DFT results

With DFT-r2SCAN, we obtain for Pd5InSe in No. 123 an ω_p (E ∥ a) of 3.3 eV and an ω_p (E ∥ c) of 3.6 eV. Calculations on YRu4Sn6 in I-42m with PBEsol+SOC yield an ω_p (E ∥ a) of 1.5 eV and an ω_p (E ∥ c) of 1.6 eV. With DFT-r2SCAN, we obtain for B2 ZrOs a Drude plasma energy of 4.8 eV, a Fermi-surface rms of the electron group velocity of 0.93 ×10⁶ m/s, a logarithmic moment ω_ln of the Eliashberg function of 20 meV, an Allen–Dynes root-mean-square phonon frequency ω_2 of 22 meV, a λ⟨ω²⟩ of 53 meV² and a λ-weighted median phonon energy of 20 meV. Calculations on MgAg2Zn in Fm-3m with DFT-r2SCAN yield a Drude plasma energy of 8.9 eV, a Fermi-surface rms of the electron group velocity of 1.42 ×10⁶ m/s, a logarithmic moment ω_ln of the Eliashberg function of 11 meV, an Allen–Dynes root-mean-square phonon frequency ω_2 of 15 meV, a λ⟨ω²⟩ of 69 meV² and a λ-weighted median phonon energy of 10 meV. With PBEsol+SOC, we obtain for HfAl4C4 in No. 164 an ω_p (E ∥ a) of 2.5 eV and an ω_p (E ∥ c) of 0.33 eV. With DFT-r2SCAN, we obtain for spinel CuRh2S4 a Drude plasma energy of 1.9 eV, a Fermi-surface rms of the electron group velocity of 0.18 ×10⁶ m/s, a N(E_F) for both spins of 0.73 per eV per atom, an electron-phonon coupling parameter λ_ep of 0.63, a transport EPC parameter of 0.65 and an energy below which phonons contribute 50% of the transport coupling constant λ_tr of 16 meV. Calculations on SrPdCd2 in No. 63 with DFT-r2SCAN yield an ω_p (E ∥ a) of 4.6 eV, a b-axis plasma energy of 3.6 eV and an ω_p (E ∥ c) of 5.5 eV. With DFT-r2SCAN, we obtain for 4H-Au in P63/mmc a Drude plasma energy of 9.0 eV, a Fermi-surface rms of the electron group velocity of 1.41 ×10⁶ m/s, a N(E_F) for both spins of 0.27 per eV per atom, an electron-phonon coupling parameter λ_ep of 0.23, a transport EPC parameter of 0.22 and an energy below which phonons contribute 50% of the transport coupling constant λ_tr of 8.5 meV. Experimentally, Au (Fm-3m) has a plasma energy of 8.9 eV (Drude fit with constant interband permittivity) and an electron–phonon coupling constant of 0.13 (femtosecond pump-probe reflectivity). Calculations on LaMgZn2In in No. 119 with DFT-r2SCAN yield a Drude plasma energy of 4.5 eV, a Fermi-surface rms of the electron group velocity of 0.62 ×10⁶ m/s, a N(E_F) for both spins of 0.46 per eV per atom, an electron-phonon coupling parameter λ_ep of 0.36, a transport EPC parameter of 0.38 and an energy below which phonons contribute 50% of the transport coupling constant λ_tr of 12 meV. With DFT-r2SCAN, we obtain for titanium diarsenide in No. 58 a Drude plasma energy of 1.7 eV, a Fermi-surface rms of the electron group velocity of 0.35 ×10⁶ m/s, a N(E_F) for both spins of 0.15 per eV per atom, an electron-phonon coupling parameter λ_ep of 0.19, a transport EPC parameter of 0.20 and an energy below which phonons contribute 50% of the transport coupling constant λ_tr of 20 meV. With DFT-r2SCAN, we obtain for LaPdP in No. 194 a Drude plasma energy of 1.7 eV, a Fermi-surface rms of the electron group velocity of 0.40 ×10⁶ m/s, a logarithmic moment ω_ln of the Eliashberg function of 15 meV, an Allen–Dynes root-mean-square phonon frequency ω_2 of 19 meV, a λ⟨ω²⟩ of 56 meV² and a λ-weighted median phonon energy of 18 meV. Calculations on LiCaSn in No. 187 with PBEsol+SOC yield a Drude plasma energy of 2.4 eV, a Fermi-surface rms of the electron group velocity of 0.39 ×10⁶ m/s, a logarithmic moment ω_ln of the Eliashberg function of 13 meV, an Allen–Dynes root-mean-square phonon frequency ω_2 of 19 meV, a λ⟨ω²⟩ of 99 meV² and a λ-weighted median phonon energy of 12 meV. With PBEsol+SOC, we obtain for ThRuSi3 in No. 107 a Drude plasma energy of 3.6 eV, a Fermi-surface rms of the electron group velocity of 0.47 ×10⁶ m/s, a N(E_F) for both spins of 0.38 per eV per atom, an electron-phonon coupling parameter λ_ep of 0.38, a transport EPC parameter of 0.37 and an energy below which phonons contribute 50% of the transport coupling constant λ_tr of 19 meV. Calculations on YRh2Si2 in No. 139 with DFT-r2SCAN yield a Drude plasma energy of 4.3 eV, a Fermi-surface rms of the electron group velocity of 0.50 ×10⁶ m/s, a N(E_F) for both spins of 0.46 per eV per atom, an electron-phonon coupling parameter λ_ep of 0.34, a transport EPC parameter of 0.34 and an energy below which phonons contribute 50% of the transport coupling constant λ_tr of 20 meV.